{"formula": "titanium orthosilicate", "sg": "I-4", "case": "(001) in-plane biaxial strain of +3%, no out-of-plane cell relaxation", "xc": "MS-B86bl", "E_strained − E_unstrained [meV/atom]": 24.71, "average in-plane stress (σxx + σyy)/2 (tensile > 0) [GPa]": 6.259}
{"formula": "BeCdSe2", "sg": "P-4m2", "case": "+1% equibiaxial strain in (001)", "xc": "r2SCAN+D3(BJ)", "E_strained − E_unstrained [meV/atom]": 1.046, "average in-plane stress (σxx + σyy)/2 (tensile > 0) [GPa]": 0.782}
{"formula": "GaBNSb", "sg": "P3m1", "case": "+3.6% equibiaxial strain in (0001)", "xc": "PET-OMat-S (machine-learned potential)", "E_strained − E_unstrained [meV/atom]": 27.53, "average in-plane stress (σxx + σyy)/2 (tensile > 0) [GPa]": 7.244}
{"formula": "Ga5PAsSb3", "sg": "R3m", "case": "ε = +1.5% along [11-20], all other strain components zero", "xc": "PBEsol", "E_strained − E_unstrained [meV/atom]": 1.795, "uniaxial stress (tension positive) [GPa]": 1.503}
{"formula": "MgZnIn4O8", "sg": "F-43m", "case": "-2.25% uniaxial strain along [111]", "xc": "r2SCAN+rVV10", "E_strained − E_unstrained [meV/atom]": 3.912, "uniaxial stress (tension positive) [GPa]": -4.342}
{"formula": "La2Zn2PSbO2", "sg": "P4mm", "case": "-1.5% [100] uniaxial strain", "xc": "PET-OMAD-S (machine-learned potential)", "E_strained − E_unstrained [meV/atom]": 1.734, "uniaxial stress (tension positive) [GPa]": -1.849}
{"formula": "AlGa2PAs2", "sg": "I-4m2", "case": "+3% [100] uniaxial strain", "xc": "GFN1-xTB (tight binding)", "E_strained − E_unstrained [meV/atom]": 5.014, "uniaxial stress (tension positive) [GPa]": 2.315}
{"formula": "ScInSe2", "sg": "P6_3/mmc", "case": "+1% equibiaxial strain in (0001)", "xc": "PET-OMat-S (machine-learned potential)", "E_strained − E_unstrained [meV/atom]": 1.253, "average in-plane stress (σxx + σyy)/2 (tensile > 0) [GPa]": 0.769}
{"formula": "Sr3Sc2O6", "sg": "I4/mmm", "case": "+1.2% equibiaxial strain in (001)", "xc": "vdW-DF3-opt1", "E_strained − E_unstrained [meV/atom]": 2.949, "average in-plane stress (σxx + σyy)/2 (tensile > 0) [GPa]": 2.793}
{"formula": "silicon ditelluride", "sg": "I-42d", "case": "ε = +1.6% along [001], all other strain components zero", "xc": "r2SCAN", "E_strained − E_unstrained [meV/atom]": 0.725, "uniaxial stress (tension positive) [GPa]": 0.432}
{"formula": "FeSi", "sg": "Pm-3m", "case": "+2% biaxial strain in the (110) plane, other dimensions held", "xc": "TM", "E_strained − E_unstrained [meV/atom]": 14.83, "average in-plane stress (σxx + σyy)/2 (tensile > 0) [GPa]": 11.00}
{"formula": "ScGaN2", "sg": "P3m1", "case": "-3% [1-100] uniaxial strain", "xc": "PET-MAD-S 1.6 (machine-learned potential)", "E_strained − E_unstrained [meV/atom]": 6.531, "uniaxial stress (tension positive) [GPa]": -5.313}
{"formula": "alpha-zinc pyrovanadate", "sg": "C2/c", "case": "+0.75% shear, axes [010] and [100]", "xc": "r2SCAN", "E_strained − E_unstrained [meV/atom]": 0.057, "shear stress τ [GPa]": 0.189}
{"formula": "Cu2CdHfSe2Te2", "sg": "Fmm2", "case": "+1% biaxial strain in the (001) plane", "xc": "SevenNet-0 (machine-learned potential)", "E_strained − E_unstrained [meV/atom]": 0.620, "average in-plane stress (σxx + σyy)/2 (tensile > 0) [GPa]": 0.353}
{"formula": "HfZrSnSe6", "sg": "P312", "case": "-0.5% equibiaxial strain in (0001)", "xc": "rVV10", "E_strained − E_unstrained [meV/atom]": 0.466, "average in-plane stress (σxx + σyy)/2 (tensile > 0) [GPa]": -0.565}
{"formula": "V2Mn", "sg": "I4/mmm", "case": "-1% biaxial strain in the (110) plane", "xc": "PET-OMat-S (machine-learned potential)", "E_strained − E_unstrained [meV/atom]": 2.534, "average in-plane stress (σxx + σyy)/2 (tensile > 0) [GPa]": -3.319}
{"formula": "CsK3Cl4", "sg": "Cmmm", "case": "+4.5% biaxial strain in the (010) plane", "xc": "PET-OMAD-S (machine-learned potential)", "E_strained − E_unstrained [meV/atom]": 14.57, "average in-plane stress (σxx + σyy)/2 (tensile > 0) [GPa]": 1.332}
{"formula": "Ba3SrNb2O9", "sg": "P-3m1", "case": "-2.4% equibiaxial strain in (0001)", "xc": "PET-OMat-S+D3(BJ) (machine-learned potential)", "E_strained − E_unstrained [meV/atom]": 10.48, "average in-plane stress (σxx + σyy)/2 (tensile > 0) [GPa]": -4.511}
{"formula": "C15 TaV2", "sg": "Fd-3m", "case": "+1.6% equibiaxial strain in (111)", "xc": "PET-MAD-S 1.6 (machine-learned potential)", "E_strained − E_unstrained [meV/atom]": 6.095, "average in-plane stress (σxx + σyy)/2 (tensile > 0) [GPa]": 3.983}
{"formula": "CdMgS2", "sg": "Pmn2_1", "case": "-2.4% [001] uniaxial strain", "xc": "PBEsol", "E_strained − E_unstrained [meV/atom]": 1.105, "uniaxial stress (tension positive) [GPa]": -0.599}
{"formula": "YSc2InN4", "sg": "I4/mmm", "case": "-1% uniaxial strain along [110]", "xc": "PET-MAD-S 1.6 (machine-learned potential)", "E_strained − E_unstrained [meV/atom]": 1.182, "uniaxial stress (tension positive) [GPa]": -3.060}
{"formula": "zinc-blende boron phosphide", "case": "+4.5% shear, axes [110] and [001]", "xc": "mBEEF", "E_strained − E_unstrained [meV/atom]": 14.90, "shear stress τ [GPa]": 9.210}
{"formula": "TiCu2Al", "sg": "Fm-3m", "case": "+2% equibiaxial strain in (110)", "xc": "EAM (force field)", "E_strained − E_unstrained [meV/atom]": 4.268, "average in-plane stress (σxx + σyy)/2 (tensile > 0) [GPa]": 2.238}
{"formula": "SnGeO4", "sg": "I-4m2", "case": "+1% biaxial strain in the (001) plane", "xc": "SCAN+rVV10", "E_strained − E_unstrained [meV/atom]": 1.521, "average in-plane stress (σxx + σyy)/2 (tensile > 0) [GPa]": 2.687}